First-principles data

ZrMo3B4 (Pmm2); r²SCAN; calculated band gap 0.0 eV
rhombohedral In3AlAs3N (#160); PBEsol; formation energy -0.1 eV per atom